Simulation summary

Q: What does RPBE//r²SCAN+rVV10 give for the ligand transfer F* + NbCl5 → Cl* + NbFCl4, which hands Cl to a top Al atom (originally bonded to 5 F) on (01-12) surface of α-AlF3 at its pentacoordinate site (A = 1.92 nm² per surface cell) (remark: not checked against measurements)?
A: The energy of the most strongly bound state found (relative to the separated reactants) is -0.41 eV.